{"compound": "transition state for the gas-phase ligand-exchange reaction TaCl₅ + Ga(CH₃)₃ → Ta(CH₃)Cl₄ + Ga(CH₃)₂Cl", "system": "singlet path, step 1 of 2", "method": "ωB97X-D3(BJ)", "Ta–Cl distance (bond broken in the reaction) [Å]": 2.34, "Ta-Cl Mayer bond order (bond broken by the reaction)": 1.02, "Ga–C distance (bond broken in the reaction) [Å]": 1.99, "Ga-C Mayer bond order (bond broken by the reaction)": 0.99, "r(Ta–C) for the bond made in the reaction [Å]": 3.87, "MBO of the Ta–C bond that forms in the reaction": 0.04}